Simulation summary

* monoclinic polymorph of HfO2 (space group P21/c), in-plane lattice fixed to the polar phase's (001) plane at -1% biaxial strain, most stable orientation of this phase: r²SCAN (remark: not checked against measurements) mean static permittivity (at fixed strain) 17.2, static permittivity normal to the film (at fixed strain, with its long axis along the film's normal and its twofold axis in the film's plane) 14.7, mean optical permittivity 4.58, lowest principal static permittivity (at fixed strain) 14.2, middle principal static permittivity (at fixed strain) 18.3, highest principal static permittivity (at fixed strain) 19.0
* amorphous In-Ga-Zn-O (In:Ga:Zn = 5:1:6), Zn atom (bonded to 4 O; 2.92 Å from the defect) at an O vacancy (charge 0; the missing O was bonded to 1 In, 1 Ga and 2 Zn; nearest metals Ga at 1.7 Å, In at 1.8 Å, Zn at 1.9 Å, Zn at 2.8 Å and Zn at 2.9 Å): LAK on r2SCAN geometries (remark: such values missed their lab check; a learned potential made the glass) quadrupole coupling C_Q of ⁶⁷Zn 22.9 MHz
* 4-layer stack of H-MoTe2 in AbA BaB AbA BaB stacking, registry given bottom first, anions in caps: r2SCAN+rVV10 (remark: not checked against measurements) valence band maximum relative to the vacuum above (at Γ) -4.985 eV, share of the valence band maximum on layer 1 from the bottom 10 %, share of the valence band maximum on layer 2 from the bottom 40 %, share of the valence band maximum on layer 3 from the bottom 40 %, share of the valence band maximum on layer 4 from the bottom 10 %, conduction band minimum relative to the vacuum above (at 0.60 of the way from Γ to K) -4.004 eV
* scandium-doped tetragonal HfO2 (space group P42/nmc) with Sc on 6.25% of its cation sites and compensating vacancies on 1.56% of its O sites, Hf30Sc2O63 SQS supercell, one configuration, matched to the polar phase's (001) plane at -3% biaxial strain, own lowest-energy orientation: HSE06 on r2SCAN+rVV10 geometries (remark: not checked against measurements) highest filled level relative to the polar Pca21 film's (aligned at the anions) -0.08 eV, lowest empty level relative to the polar Pca21 film's (aligned at the anions) 0.60 eV
* Ge_Sn point defect in suspended monolayer 1T-SnSe2: r2SCAN+rVV10 (remark: not checked against measurements) formation energy when neutral (from diamond-structure Ge and α-Sn) 0.96 eV
* amorphous In-Zn oxide (In:Zn = 1:5), O atom (bonded to 1 In and 3 Zn; 3.65 Å from the defect) at interstitial H (charge -1; as a hydroxyl; nearest metals Zn at 2.3 Å, Zn at 2.3 Å, In at 2.5 Å, Zn at 2.6 Å and Zn at 2.6 Å): r²SCAN (remark: not checked against measurements; a learned potential made the glass; it may ionize in a larger cell; metals trap two of the electrons, and in HSE06 such forms are almost never as stable as charge +1; includes a lasting rearrangement of the glass; without the cell's charged background, about 0.2 eV higher per unit of positive charge; with the core hole its sign may differ) initial-state O 1s binding-energy shift (relative to its element's mean in the defect-free film) 0.06 eV, initial-state O 1s binding-energy shift (relative to the same atom without the defect) -0.02 eV
* Br⁺ fragment ion production via e⁻ + RuCl2Br → RuCl2 + Br⁺ + 2e⁻ in the gas phase: ωB97M-V//ωB97X-D3(BJ) (remark: not checked against measurements) thermochemical threshold energy at 0 K 13.45 eV
* gas-phase reaction Ti(NMe2)3(dmae) → Ti(NMe2)3 + dmae, dmae: 2-dimethylaminoethoxo: ωB97M-V//PBE0-D3(BJ) (remark: not checked against measurements; unsure, as CCSD(T) disagrees) bond dissociation enthalpy at 298 K 432.3 kJ/mol, Gibbs energy of reaction at 298 K and 1 bar 366 kJ/mol, Gibbs energy of reaction at 500 K and 1 bar 320 kJ/mol, Gibbs energy of reaction at 700 K and 1 bar 275 kJ/mol